Computed values

compound	method	remark	shortest Fe-Fe distance [Å]
Σ3 (111)[1-10] symmetric tilt grain boundary in bcc Fe	r2SCAN meta-GGA	r2SCAN probably overstates its magnetism; a lower structure may exist	2.26